{"formula": "Ru vacancy at the Si-terminated RuSi(111) surface (CsCl structure)", "case": "ideal cut, lowest-energy termination", "xc": "PBEsol", "remark": "the same calculation in r2SCAN missed its lab check on pure metals' adatoms; this ideal face wouldn't be stable in equilibrium", "saddle-point energy for migration relative to the initial site [eV]": 2.70, "activation energy for diffusion (formation + migration), stoichiometric crystal at 300 °C [eV]": 3.45}
{"formula": "rock-salt TiC", "sg": "Fm-3m", "case": "N migration by the interstitial mechanism, path: the lowest for long-range travel", "xc": "RPBE", "remark": "not checked against measurements", "activation barrier for hopping [eV]": 2.76}